Simulation summary

At the CCSD(T)//PBE0-D3(BJ) level, the gas-phase reaction Nb(O)Me3 → Nb(O)Me2 + Me (remark: not checked against measurements; a structure keeps a stray imaginary mode) shows a bond dissociation enthalpy, ΔH_298 of 303.0 kJ/mol.
According to r2SCAN on HSE06 geometries, a vacancy of Hf in HfO2 (Pca21) (charge -3, spin 1/2, about C1 symmetry, nucleus: Hf with 7 O at 2.03 to 2.26 Å, 3.2 Å from the atom with the most spin) (remark: this charge is never the stable one; the electron may be partly the host's own) has a local spin population from Voronoi analysis of -0.003 electrons.
According to transition-state theory on optB88-vdW//r2SCAN+rVV10, the reaction O-H* + MoOCl4 → O-MoOCl3* + HCl on hydroxylated m-ZrO$_{2}$($\bar{1}$11) surface (4.5 bridging OH/nm²) (cell footprint 1.33 nm², gas pressure set to 10 Pa) (remark: r2SCAN+rVV10 missed its lab check on sticking probabilities; a lower path may exist; includes a rearrangement of the surface; the adsorbed product is no minimum) has a log10 of the site-normalised net rate (s⁻¹) at 150 °C, parallel reactions not considered of 4.2, a log10 of the site-normalised net rate (s⁻¹) at 250 °C, parallel reactions not considered of 4.2, a log10 of the site-normalised net rate (s⁻¹) at 350 °C, parallel reactions not considered of 4.1 and a log10 of the site-normalised net rate (s⁻¹) at 450 °C, parallel reactions not considered of 4.1.
At the ωB97M-V//ωB97X-D3(BJ) level, the loss of F⁻ from Si(SiH$_{3}$)F$_{3}$ on gas-phase electron attachment to leave neutral Si(SiH$_{3}$)F$_{2}$ (remark: not checked against measurements) shows a thermochemical onset at 0 K of 3.49 eV.
According to RPBE//r2SCAN+rVV10, the reaction Hf(NEtMe)4 → Hf(NEtMe)3* + NEtMe* (Hf(NEtMe)4 = tetrakis(ethylmethylamido)hafnium) on clean Pt(111) (cell footprint 1.07 nm²) (remark: r2SCAN+rVV10 missed its lab check on barriers; crowded by its periodic images; its electronic state is in doubt; the saddle may be that of another motion) has a surface reaction barrier starting from the adsorbed state of 0.49 eV and a TS energy relative to separated reactants of 0.85 eV.
At the LDA level, Gd- and F-doped o-HfO$_{2}$ (Pca2₁), Gd on 6.25% of cation sites and F on 3.12% of anion sites (no applied stress, one SQS realization with cell contents Hf$_{30}$Gd$_{2}$O$_{62}$F$_{2}$) (remark: not checked against measurements) shows a ⟨ε$_{∞}$⟩ of 5.05.
At the LAK level, hexagonal Zr$_{5}$AlSn$_{3}$ intermetallic (P6$_{3}$/mcm) (r2SCAN-optimized geometry) shows a resistivity–mean free path product for transport along a, constant-λ approximation of 36.1 ×10⁻¹⁶ Ω m², a c-axis ρ₀λ figure of merit in the constant-mean-free-path approximation of 12.1 ×10⁻¹⁶ Ω m² and a resistivity scaling figure of merit ρλ (constant-λ approximation, from orientation-averaged σ) of 21.7 ×10⁻¹⁶ Ω m².
At the PBEsol level, Al at a Ni site of the [$\bar{1}$11] Σ7 (321) symmetric tilt grain boundary in NiAl with the CsCl structure (boundary-plane supercell of 0.92 nm² containing one antisite atom) (remark: not checked against measurements) shows an embrittling potency per antisite atom in the Rice-Wang model, in the sign convention negative = embrittler and positive = cohesion enhancer, antisite atom not moved from its as-cleaved site of -0.40 eV.
According to ωB97X-D3(BJ), gaseous CuF (name: copper monofluoride) has a Cu Hirshfeld charge of 0.47 e and a F Hirshfeld charge of -0.47 e.
At the PBE0-D3(BJ)//ωB97X-D3(BJ) level, the gas-phase ion-pair formation e⁻ + GeF4(NMe3) → GeF4⁻ + NMe3⁺ + e⁻ (remark: not checked against measurements) shows a thermochemical onset at 0 K of 6.99 eV.
At the LAK on r2SCAN geometries level, an O atom (bonded to 4 In at 2.12 to 2.27 Å) in indium zinc oxide (amorphous, 2 In per 1 Zn) (quenched, defect-free, sample ID 2) (remark: such values missed their lab check; a learned potential made the glass) shows a C_Q (e²qQ/h) of ¹⁷O of 1.61 MHz.
According to r²SCAN, tetragonal (P42/nmc) ZrO2 with Y on 6.25% of the cation sites and compensating vacancies on 1.56% of the O sites (clamped to the polar phase's (001) plane at 0% biaxial strain, in its own lowest orientation, one quasi-random Zr30Y2O63 cell) (remark: the same calculation in r2SCAN+rVV10 missed its lab check) has a mean strain-clamped static permittivity, electronic plus ionic of 52.5, a static ε^S$_{33}$ in the film frame, with the fourfold axis in the film plane of 70.3, a lowest principal low-frequency permittivity at constant strain, electronic plus ionic of 19.9, an intermediate principal value of the clamped static dielectric tensor of 61.2 and a largest principal static ε$_{r}$ at constant strain of 76.3.
According to optB88-vdW//rev-vdW-DF2, the reaction Mo((CH3)3CN)* → Mo(CH3C(CH2)(CH3)N)* + H* on Si-terminated hexagonal MoSi2(10-11) (remark: this method puts whole depositions too far uphill) has an energy change of the surface reaction, each species adsorbed on its own of -0.03 eV.
At the scalar-relativistic LDA level, a neutral He atom interacting with a neutral N atom in vacuum (lowest state identified, spin-unrestricted SCF) (remark: unlike r2SCAN's) shows a N$_{α}$ − N$_{β}$ at R = 1.3 Å of 1.
According to PBE0-D3(BJ)//ωB97X-D3(BJ), gaseous BiI3 (name: bismuth triiodide) (remark: not checked against measurements; probably a little low, as the bonds to iodine come out too short) has a vertical electron affinity of 1.74 eV and a vertical detachment energy of the anion of 3.54 eV.
At the HSE06-D3(BJ)//r2SCAN+rVV10 level, the reaction SiH2Cl2(g) + H* → SiH2Cl* + HCl(g) (exchange with a surface group; the two bonds swap partners) at a surface Si atom on hydrogen-terminated 4H-SiC(0001) surface (cell cross-section 0.98 nm² parallel to the surface) (remark: not checked against measurements) shows an adsorption energy before reaction (negative if bound) of -0.32 eV, a reaction energy from separated reactants to separated products of 0.84 eV, an energy of reaction from isolated reactants to adsorbed products, before any product desorbs of 0.60 eV and a product desorption energy of 0.25 eV.
At the optB88-vdW//r2SCAN+rVV10 level, the reaction MoCl5 → MoCl5* (between the inhibitors) at a full inhibitor layer of butanethiol (bound by BuSH → C4H9S* + ½ H2; 5.7 per nm²), less one molecule per cell, on clean Ru(0001) (cell footprint 1.57 nm²) (remark: not checked against measurements; the inhibitors move aside, over an unknown barrier; the top may be a constrained point on the way into the layer) shows a TS energy relative to separated reactants of -1.60 eV.
According to PBE0-D3(BJ)/SMD//B3LYP-D4, the aqueous cleavage of the Si-O bond of Si(OH)2F-OSiH3 (a cluster model of SiO2) by HF with H3PO4 (3 further explicit waters, etchant at 1 mol/L, its parts already together, associative path) (remark: this method missed its lab check; the change with temperature is unreliable) has a log10 k (Eyring, per bond, k in s⁻¹, 80 °C, 1 M preassociated etchant) of 4.4 and a log10 k (Eyring, per bond, k in s⁻¹, 160 °C, 1 M preassociated etchant) of 4.0.
According to RPBE, hexagonal Al$_{5}$W intermetallic (P6$_{3}$22) (remark: not checked against measurements) has a square of the intraband plasma energy along the a axis of 16.3 eV² and a squared Drude plasma frequency (ħω_p)² along c of 11.7 eV².
According to PBE0-D3(BJ)/SMD//B3LYP-D4, the aqueous cleavage of the Ge-Si bond of Ge(GeH3)2(OH)-SiH3 (a cluster model of SiGe) by OH⁻ (3 further explicit waters, etchant at 1 mol/L, associative path) (remark: this method missed its lab check) has a Gibbs free energy of the reactant complex relative to the separated reactants at 25 °C of 8.5 kJ/mol, a ΔG$_{TS1}$ referenced to the separate reactants (Ge–O bond making and H transfer, T = 25 °C) of 35.6 kJ/mol, a free-energy difference at 25 °C (first intermediate, an adduct, minus separated reactants) of 38.0 kJ/mol, a free energy of the second transition state (Ge–Si bond breaking) relative to the isolated reactants at 25 °C of 86.6 kJ/mol, a Gibbs free energy change at 25 °C from the separated reactants to the second intermediate, with the bond broken and a new group bonded to the central atom of 80.1 kJ/mol and a ΔG(TS3, H transfer) vs. separated reactants at 25 °C of 86.8 kJ/mol.
According to rev-vdW-DF2//r2SCAN+rVV10, aniline adsorbed on wz-CoO(0001) with 5.7 bridging OH nm⁻², as a model of the native oxide on cobalt (cell footprint 1.40 nm²) (remark: not checked against measurements; includes a rearrangement of the surface; this method nearly closes the oxide's gap) has an adsorption energy for molecular (undissociated) adsorption, negative if favourable of -1.43 eV.
At the rev-vdW-DF2 level, atomic H adsorbed on Rh(111) precovered with 4.0 CHC per nm² (1.01 nm² cell) (remark: the surface itself rearranges) shows a total net Bader charge summed over the adsorbate atoms of -0.14 e, a work function change upon adsorption, ΔΦ of 0.02 eV and an upper end of the adsorbate's harmonic vibrational spectrum of 1158 cm^-1.
According to PBEsol on rescaled r2SCAN geometries, a free-standing 1.09 nm thick (110) film of Ir (Fm-3m) (8 atomic layers, with 9.5 N atoms/nm² adsorbed in an ordered layer on the top face, 300 K, current along [1-10]) (remark: not checked against measurements) has a ballistic conductance per width G/W at -0.2 eV relative to the Fermi level of 20.3 G₀/nm, a ballistic conductance per width G/W at -0.1 eV relative to the Fermi level of 19.8 G₀/nm, a ballistic conductance per width G/W at +0.1 eV relative to the Fermi level of 20.2 G₀/nm and a ballistic conductance per width G/W at +0.2 eV relative to the Fermi level of 19.4 G₀/nm.
At the transition-state theory on optB88-vdW//r2SCAN+rVV10 level, tricarbonyl(trimethylenemethane)ruthenium adsorbed on a full inhibitor layer of butanethiol (bound by BuSH → C4H9S* + ½ H2; 5.6 per nm²) on clean TiN (100) facet (cell footprint 1.78 nm², gas pressure set to 10 Pa) (remark: not checked against measurements; its electronic state is in doubt; the reference layer relaxed to a lower form; with estimated vibrations) shows a log10 of the equilibrium fractional coverage by the intact molecule at 250 °C, ignoring reactions of -10.6.
At the CCSD(T)//ωB97X-D3(BJ) level, the gas-phase silylation reaction RhCl(PF₃)₂ + SiH₄ → Rh(SiH₃)(PF₃)₂ + HCl (remark: not checked against measurements) shows a molar reaction enthalpy Δ$_{r}$H at T = 298 K of 47.5 kJ/mol.
According to PBE0-D3(BJ), gaseous SiF3(OH) has a Si-F bond distance, center to ligand of 1.572 Å, a Si-O bond distance, center to ligand of 1.604 Å, a partial charge on the central Si from IAO population analysis of 2.08 e and a net Bader charge on the Si center of 3.33 e.
At the r²SCAN level, the asymmetric 26.5° grain boundary (7 -12 4)/(-13 -6 2) (Σ19) in CsCl-type RuAl shows an excess volume per unit interface area of 0.25 Å, a minimum Al-Al distance of 2.57 Å, a shortest Al–Ru interatomic distance of 2.39 Å and a minimum Ru-Ru distance of 2.40 Å.
At the ωB97M-V/SMD//B3LYP-D4 level, the third transition state in the aqueous cleavage of the Hf-O bond of HfF3-OSi(OH)3 (a cluster model of a silicate of Hf) by H2O2 (keeping its O-O bond) (3 further explicit waters, etchant at 1 mol/L, a path on which the metal first binds the new group; at this point: Hf-O breaks) shows a Hf-O Wiberg bond order (bond to the leaving group) of 0.06, a q$_{IAO}$(central Hf) of 1.92 e and an IAO charge on the leaving O of -0.91 e.
According to HSE06, Si$_{N}$–V$_{N}$ in β-N$_{4}$Si$_{3}$ (P6$_{3}$/m) (charge -1, spin 1/2, on the N site with 3 Si at a mean 1.74 Å and the N site with 3 Si at a mean 1.74 Å, about C1 symmetry, nucleus: N with 3 Si at 1.73 to 1.74 Å, 6.03 Å from the atom with the most spin) (remark: this charge is never the stable one) has a p-orbital spin population in the atom's PAW sphere of 0.008 electrons.
According to r²SCAN, SiGe (F-43m) with Al replacing 0.926% of the Ge atoms (2.2×10²⁰ cm⁻³) (periodically doped ordered alloy, neutral impurities, r2SCAN cell parameters from before doping, excluding SOC) (remark: the same calculation in HSE06 missed its lab check) has a rigid-band m*$_{opt}$ of the dopant-free host at matched hole concentration of 0.288 m_0 and an unscreened Drude plasma frequency of the pure host with equivalent rigid-band hole doping of 1.02 eV.
At the scalar-relativistic PBE0 level, a neutral Mg atom interacting with a neutral Zr atom in vacuum (state: lowest found, energy reference: free atoms) (remark: not checked against measurements) shows a pair potential V(r) at r = 0.5 Å of 986.0 eV, a pair potential V(r) at r = 0.6 Å of 549.9 eV, a pair potential V(r) at r = 0.7 Å of 325.4 eV, a pair potential V(r) at r = 0.8 Å of 207.2 eV, a pair potential V(r) at r = 0.9 Å of 140.0 eV and a pair potential V(r) at r = 1 Å of 97.37 eV.
According to HSE06, the F adatom defect in free-standing monolayer h-BN (remark: not checked against measurements) has a binding energy of the free neutral atom to the sheet (positive if bound) of 1.11 eV.